Simulation summary

β-Ga2O3 in C2/m, vacancy of O next to a vacancy of O, charge +1, spin 1/2, on the O site with 3 Ga at a mean 1.91 Å and the O site with 3 Ga at a mean 1.87 Å, about C1 symmetry, nucleus: O with 4 Ga at 1.91 to 2.08 Å, 4.23 Å from the atom with the most spin by HSE06 (remark: this charge is never the stable one) -> ¹⁷O A-tensor eigenvalue of smallest magnitude -33.7 MHz, ¹⁷O principal hyperfine coupling constant (middle by magnitude) -34.2 MHz, largest-magnitude principal value of the ¹⁷O hyperfine tensor -44.9 MHz, core-polarization contribution to the ¹⁷O isotropic hyperfine coupling constant 2.08 MHz
wurtzite GaN in P63mc, interstitial Ta, charge +3, no free-carrier scattering, 1e20 defects/cm³, averaged over directions by PBEsol (partly with r²SCAN force constants) + T-matrix and Boltzmann transport (remark: the same calculation in r2SCAN missed its lab check on dopants that give free carriers; the defect's scattering is probably a little low; rough, as a distortion around the defect is nearly unstable) -> LTC at 300 K with the defect modelled as massless and altering only the interatomic force constants 44.3 W/(m·K)